1. XeF2 adsorbed on the clean m-HfO2(-111) surface, coverage 0.76 per nm², intact: RPBE-D3//r2SCAN+rVV10 (remark: not checked against measurements; at best metastable, as a reacted form is lower in r2SCAN+rVV10) adsorption energy E_ads (negative = exothermic) -0.65 eV
2. β-silicon nitride, Au_i, charge -1: r2SCAN average net Bader charge of 3 silicon atoms at a distance of 2.6 Å from the defect centre 3.03 e, average net Bader charge of 3 nitrogen atoms at a distance of 2.6 Å from the defect centre -2.28 e, average net Bader charge of 6 nitrogen atoms at a distance of 2.9 Å from the defect centre -2.30 e, average net Bader charge of 3 silicon atoms at a distance of 3.1 Å from the defect centre 3.07 e, Bader charge of one Si atom 4.0 Å from the defect center 3.08 e, average net Bader charge of 3 nitrogen atoms at a distance of 4.4 Å from the defect centre -2.30 e
3. α-quartz SiO2 (space group P3221), Be on Si's site, in its lowest form at each charge: HSEsol (remark: the spin is unsure; depends on the cell's size; not checked against measurements) d(E_T − E_V)/dp, 0/-1 level -33 meV/GPa, shift per unit pressure of the (0/-1) trap depth measured from the conduction band edge, E_C − E_T 137 meV/GPa
4. amorphous TiO2 with 4.1 OH per nm², reaction O-H* + Mo(cht)(CO)3 → O-Mo(CO)3(cht·H)* (Mo(cht)(CO)3 = tricarbonyl(cycloheptatriene)molybdenum), 1.46 nm² cell, gas at 10 Pa: transition-state theory on HSE06-D3(BJ)//r2SCAN+rVV10 (remark: r2SCAN+rVV10 missed its lab check on sticking probabilities; one patch of a glass that a learned potential made) Arrhenius activation energy E_a with the adsorbed state as initial state, T = 250 °C 0.86 eV, log10 of the first-order rate constant for reaction of the adsorbed species, in s⁻¹, at 250 °C 3.5, log10 of the rate constant of the reverse reaction in s⁻¹ at 250 °C 6.8, log10 of the forward rate per site in s⁻¹ at 250 °C, ignoring the reverse reaction 0.2
5. gas-phase dissociative electron attachment e⁻ + Mo(dmae) → Mo + dmae⁻, dmae: 2-dimethylaminoethoxo: PBE0-D3(BJ)//ωB97X-D3(BJ) (remark: not checked against measurements) 0 K thermochemical limit for the reaction 1.51 eV
6. short-circuited Cu/PbZr0.5Ti0.5O3/Cu heterostructure (tetragonal P4mm film, all layers (001)-oriented), 17 cation planes thick, ending in (Zr,Ti)O2, ordered alloy, fcc Cu strained to fit the film, abrupt single-domain model: r2SCAN+rVV10 (remark: not checked against measurements) electrode ε_2 (lower principal value, matched to film, tensile +) 0.0 %, electrode ε_1 (higher principal value, matched to film, tensile +) 0.0 %
7. amorphous In2O3, O atom (bonded to 3 In; 3.75 Å from the defect) at an O vacancy (charge 0; the missing O was bonded to 4 In; nearest metals In at 1.8 Å, In at 2.2 Å, In at 2.9 Å, In at 3.0 Å and In at 3.1 Å): HSE06 on r2SCAN geometries (remark: such values missed their lab check; a learned potential made the glass; it may ionize in a larger cell; includes a lasting rearrangement of the glass) oxygen-17 quadrupolar coupling C_Q 4.99 MHz
8. C2H4 on the mixed cobalt/silicon-terminated CoSi2 (110) surface: rev-vdW-DF2 (remark: this method missed its lab check) E_ads (negative if bound) -1.42 eV, ΔE_form (ref. CH4(g) and H2(g)) 0.93 eV
9. gas-phase dissociative ionization e⁻ + ZnMe(nBu) → Zn(nBu)⁺ + CH3 + 2 e⁻: PBE0-D3(BJ)//ωB97X-D3(BJ) (remark: not checked against measurements) 0 K thermochemical limit for the reaction 9.74 eV
10. cubic ordered In0.75Al0.25As (space group #215), Mg_Al, an ordered alloy: HSE06 (remark: not checked against measurements) most positive stable charge state 0.00 e, lowest stable net charge -1 e
11. interstitial O2 molecule in 1:2:1 amorphous In-Ga-Zn oxide (ratio In:Ga:Zn), at a site beside a void where it rests at charge 0 as a triplet O2 molecule, with O bonded to no metal, and O bonded to no metal: r2SCAN (remark: a learned potential made the glass; not checked against measurements, and a related check on crystals missed; one site in one model) effective electron correlation energy (U) 0.28 eV
12. amorphous oxide of In and Zn in the atomic ratio 1:3, Zn atom (with a share of the trapped electrons; neighbours O at 1.95, 1.97 and 2.10 Å; nearest metal Zn at 2.37 Å; 2.16 Å from the defect) at interstitial H (charge -1; as a hydroxyl; nearest metals Zn at 2.0 Å, Zn at 2.2 Å, Zn at 2.6 Å, In at 2.6 Å and Zn at 2.7 Å): r2SCAN (remark: a learned potential made the glass; it may ionize in a larger cell; metals trap two of the electrons, and in HSE06 such forms are almost never as stable as charge +1) defect-induced increase in the s-electron population of the atom's sphere 0.10
13. gas-phase dissociative ionization e⁻ + Si(CH2tBu)(OMe)3 → Si(CH2tBu)(OMe)2⁺ + OCH3 + 2 e⁻: ωB97M-V//ωB97X-D3(BJ) (remark: not checked against measurements) 0 K thermochemical limit for the reaction 10.78 eV
14. hydrogen interstitial close to the amorphous HfO2/amorphous InGa3Zn2O8 interface, 4.9 Å into the amorphous InGa3Zn2O8 from interface 1, bonded to 1 O at charge +1, bonded to 1 Ga + 1 Zn at charge -1: TASK (remark: one site in one model; a charge may be bound only by the small cell; its depth differs with its charge; the same calculation in HSE06 missed its lab check) disproportionation energy U_eff for 2 D^q → D^(q+1) + D^(q−1), q = 0 -4.66 eV
15. silicon (100) surface in the 2×1 reconstruction with one fluorine atom at each end of every dimer, etch step (*O)2(*SiF)SiF + HF(g) → (*O)(*SiF)SiF2 + *OH (HF breaking the Si-O back bond; O inserted in two of its back bonds), 1.18 nm² cell: HSE06-D3(BJ)//r2SCAN+rVV10 with a CCSD(T) cluster correction (remark: not checked against measurements) E_ads of the reactant (negative if bound) -0.23 eV, E(product) − E(separated reactants) -0.39 eV
16. hydroxylated monoclinic ZrO2(-111), with 4.5 bridging OH per nm², reaction O-H* + SiH2(NEt2)2 → O-SiH2(NEt2)* + HNEt2 (first ligand exchange), 1.33 nm² cell: ωB97M-V//r2SCAN+rVV10 (remark: not checked against measurements; the by-product is still bonded) energy change from separated reactants to products still adsorbed on the surface -1.54 eV, product desorption energy 0.94 eV